Calculated properties

r2SCAN+rVV10 gives Ba2H2Se [P-3m1] (at T = 300 K) a lattice contribution to the thermal conductivity along a within one grain of size 100 nm of 5.3 W/m-K, a lattice contribution to the thermal conductivity along b within one grain of size 100 nm of 5.3 W/m-K and a lattice thermal conductivity along the c axis within a single 100 nm grain of 4.6 W/m-K. HSE06 + spin-orbit coupling predicts that p-type transport in RuSr2H6 [Fm-3m] (remark: The holes are so heavy that they may hop rather than move in bands, which the calculation assumes) has a thermopower at 900 K for a doping level of 1e+18 cm⁻³ of 977 uV/K, a thermopower at 900 K for a doping level of 1e+19 cm⁻³ of 779 uV/K, a thermopower at 900 K for a doping level of 1e+20 cm⁻³ of 581 uV/K and a thermopower at 900 K for a doping level of 1e+21 cm⁻³ of 385 uV/K.